DFT results

formula & space group & case & functional & remark & result \\
\hline
β-AlLi & #227 & Zn$_{\mathrm{Al}}$, doped with 3.12% zinc & GGA-PBEsol & doubtful & electronic DOS in a window of about ±0.4 eV centered on the Fermi energy 0.132 states/eV per atom \\
Cr3Si-type AlNb$_{3}$ & - & - & SCAN & - & electronic DOS in a window of about ±0.4 eV centered on the Fermi energy 1.197 states/eV per atom \\
ThSc3As4 & Pm-3m & neutral Sc-on-Th antisite, 32-atom cell & r²SCAN+rVV10 & - & electronic DOS in a window of about ±0.4 eV centered on the Fermi energy 0.244 states/eV per atom \\
CaCu5 & P6/mmm & Y substituting for Ca, 1 in 6 & GGA-PBEsol & - & electronic DOS in a window of about ±0.4 eV centered on the Fermi energy 0.412 states/eV per atom \\
CuGaS$_{2}$ & #31 & Ge$_{\mathrm{Ga}}$, doped with 25% germanium & LAK & doubtful & electronic DOS in a window of about ±0.4 eV centered on the Fermi energy 0.218 states/eV per atom \\
MoS$_{4}$V & #187 & Al$_{\mathrm{V}}$, site fraction 1/4 & rev-vdW-DF2 & - & electronic DOS in a window of about ±0.4 eV centered on the Fermi energy 0.369 states/eV per atom; spin polarisation near the Fermi level 16.20 %; net spin magnetisation per cell 2.5 μB; largest on-site spin moment 0.757 μB \\
Co$_{2}$FeNi & #123 & Cu$_{\mathrm{Fe}}$, doped with 12.5% copper & GGA-PBEsol & - & electronic DOS in a window of about ±0.4 eV centered on the Fermi energy 1.038 states/eV per atom; spin polarisation near the Fermi level -46.63 %; net spin magnetisation per cell 47.89 μB; largest on-site spin moment 2.582 μB \\
MnFe2Pt4Ni5 & P4mm & Au substituting for Ni (next to 4 Fe, 4 Ni and 4 Pt), 10% Au & WC & - & electronic DOS in a window of about ±0.4 eV centered on the Fermi energy 0.863 states/eV per atom; spin polarisation near the Fermi level -36.45 %; net spin magnetisation per cell 28.29 μB; largest on-site spin moment 3.432 μB \\
AlB2 & P6/mmm & Hg substituting for Al, 1 in 8 & GGA-PBE & - & electronic DOS in a window of about ±0.4 eV centered on the Fermi energy 0.150 states/eV per atom \\
NbO2 & Fddd & - & LDA & - & electronic DOS in a window of about ±0.4 eV centered on the Fermi energy 0.256 states/eV per atom \\
MoS$_{4}$Ti & #187 & neutral Vac$_{\mathrm{S}}$ (next to 3 Ti), 24-site supercell & r²SCAN+D3(BJ) & doubtful & electronic DOS in a window of about ±0.4 eV centered on the Fermi energy 0.198 states/eV per atom \\
CCrMoN & #187 & O$_{\mathrm{C}}$, site fraction 1/8 & r²SCAN & - & electronic DOS in a window of about ±0.4 eV centered on the Fermi energy 0.448 states/eV per atom \\
IrO$_{2}$ & #65 & neutral Vac$_{\mathrm{O}}$ (site 2 of 2), +1% biaxial strain in the (110) plane, 24-atom supercell & GGA-PBE & - & electronic DOS in a window of about ±0.4 eV centered on the Fermi energy 0.491 states/eV per atom \\
CoPd$_{2}$RuSi$_{8}$ & #166 & - & GGA-PBEsol & - & electronic DOS in a window of about ±0.4 eV centered on the Fermi energy 0.297 states/eV per atom \\
MoS$_{2}$Se$_{2}$V & #187 & neutral Va$_{\mathrm{Mo}}$, 24-site supercell & optB88-vdW & - & electronic DOS in a window of about ±0.4 eV centered on the Fermi energy 0.615 states/eV per atom; spin polarisation near the Fermi level 2.93 %; net spin magnetisation per cell 4.526 μB; largest on-site spin moment 0.895 μB \\
N$_{5}$Ta$_{2}$W$_{3}$ & #187 & - & rev-vdW-DF2 & - & electronic DOS in a window of about ±0.4 eV centered on the Fermi energy 0.375 states/eV per atom \\
Se$_{4}$TaW & #187 & As$_{\mathrm{Se}}$ (next to 3 W), 2.78% As doping, +0.5% biaxial strain in the (0001) plane & GGA-PBEsol & doubtful: the cells may differ in a second way, such as a distortion that only some of them made, so their differences needn't come from the stated change & electronic DOS in a window of about ±0.4 eV centered on the Fermi energy 0.399 states/eV per atom \\
CoFe$_{3}$Ni$_{4}$Pd$_{4}$ & #25 & Mn$_{\mathrm{Fe}}$ (next to 4 Co, 4 Ni and 4 Pd), doped with 16.7% manganese & GGA-PBEsol & - & electronic DOS in a window of about ±0.4 eV centered on the Fermi energy 0.862 states/eV per atom; spin polarisation near the Fermi level -49.63 %; net spin magnetisation per cell 29.48 μB; largest on-site spin moment 3.174 μB \\
FePb$_{3}$Pt$_{2}$Th$_{3}$ & #174 & - & rev-vdW-DF2 & - & electronic DOS in a window of about ±0.4 eV centered on the Fermi energy 0.694 states/eV per atom \\
ordered Si$_{2.5}$Ge$_{0.5}$C$_{2}$ & #8 & neutral Vac$_{\mathrm{C}}$ (site 4 of 4), 30-site supercell & PBEsol+D3(BJ) & - & electronic DOS in a window of about ±0.4 eV centered on the Fermi energy 0.068 states/eV per atom \\
Al$_{6}$VZr & #123 & neutral Al$_{\mathrm{V}}$, 32-site supercell & PBE+rVV10L & - & electronic DOS in a window of about ±0.4 eV centered on the Fermi energy 0.503 states/eV per atom; spin polarisation near the Fermi level 15.84 %; net spin magnetisation per cell 3.663 μB; largest on-site spin moment 1.222 μB \\
bcc Sr & - & Cs$_{\mathrm{Sr}}$, doped with 12.5% cesium & r²SCAN & doubtful: the average over energy may be far from the value at the Fermi level itself, and can even change the other way & electronic DOS in a window of about ±0.4 eV centered on the Fermi energy 1.324 states/eV per atom \\
Th3Al2 & P4/mbm & Y substituting for Th (14-fold site), 1 in 18 & AM05 & doubtful: the cells may differ in a second way, such as a distortion that only some of them made, so their differences needn't come from the stated change & electronic DOS in a window of about ±0.4 eV centered on the Fermi energy 1.258 states/eV per atom \\
Ti2MnB6 & R-3m & - & GGA-PBE & - & electronic DOS in a window of about ±0.4 eV centered on the Fermi energy 0.396 states/eV per atom; spin polarisation near the Fermi level 34.89 %; largest on-site spin moment 2.251 μB; MnB$_{2}$–TiB$_{2}$ mixing energy (P6/mmm endmembers as reference) 71.01 meV/atom; polycrystalline shear modulus in the Voigt-Reuss-Hill approximation 204.7 GPa; polycrystalline Young's modulus (Hill) 473.6 GPa \\